Simulation summary

4H-SiC, Re replacing C, Wyckoff 2a site, 4-fold coordinated by Si, mean neighbour distance 1.89 Å
functional: r2SCAN
remark: the spin is unsure
local moment on the Re atom (charge +1, in its PAW sphere): 1.21 μB
local moment on the Re atom (charge 0, in its PAW sphere): 0.64 μB